orthorhombic Sc₃Ni (Cmcm) ((001)-plane biaxial strain: -4.5%) was studied in MACE-MPA-0 (machine-learned potential), where its E(ε) − E(0) equals 20.56 meV/atom and its mean in-plane stress σ∥ (positive = tensile) equals -3.499 GPa.
ZnNbF6 (Fm-3m) (-1.5% biaxial strain in the (001) plane, other dimensions held) was studied in vdW-DF-C09, where its E(ε) − E(0) equals 6.461 meV/atom and its mean in-plane stress σ∥ (positive = tensile) equals -4.530 GPa.
Within DFT (LDA), Hg3Zn5S6Te2 (P3m1) (+0.5% uniaxial strain along [0001]) is found to have a theoretical bandgap energy of 0.0 eV.
trigonal InAlAs₂ (P3m1) (with the lattice vectors of InAlP₂) was studied in DFT-PBEsol, where its mean distance to the closest neighbouring atom equals 2.432 Å and its average of the 4 shortest interatomic distances from the As site equals 2.459 Å.
Within HSE12s, orthorhombic TiRuSi (Pnma) (remark: doubtful: the average over energy may be far from the value at the Fermi level itself, and can even change the other way) is found to have a D(E) averaged from about 0.4 eV below to about 0.4 eV above EF of 0.189 states/eV per atom.
tetragonal AgPt₄Zn₃ (I4/mmm) was studied in DFT-PBEsol, where its D(E) averaged from about 0.2 eV below to about 0.2 eV above EF equals 0.270 states/eV per atom.
Within DFT-HSE06, tetragonal Ba₅As₂OSe (P4/mmm) (with the lattice vectors of Ba₅Sb₂OSe) is found to have a theoretical lowest direct bandgap of 1.316 eV, an isotropic shear modulus μ (Hill approximation) of 19.83 GPa, an E_VRH of 48.19 GPa, an elastic constant C11 of 63.04 GPa, an elastic constant C12 of 9.70 GPa and an elastic constant C13 of 14.82 GPa.
Within DFT (LDA), monoclinic Sr₃Mg₂Sb₄ (C2/m) is found to have a D(E) averaged from about 0.2 eV below to about 0.2 eV above EF of 0.182 states/eV per atom.
trigonal AgSnSb (P3m1) ((0001)-plane biaxial strain: +1%) was studied in DFT-r2SCAN, where its strain along the (0001) plane normal equals -1.552 %.
tetragonal Rh₃Ni₃Ru₂Al₈ (P4/mmm) (+1% (001) biaxial strain, out-of-plane dimension fixed) was studied in DFT (LDA), where its D(E) averaged from about 0.4 eV below to about 0.4 eV above EF equals 0.357 states/eV per atom.
Within PET-OMat-S (machine-learned potential), tetragonal PrAgAl₃ (I4mm) is found to have an E_form of -0.4 eV per atom.
Within DFT-PBEsol, a sheet of Sn3S4Se2 (+0.75% biaxial strain in its plane) is found to have an IP of 6.2 eV.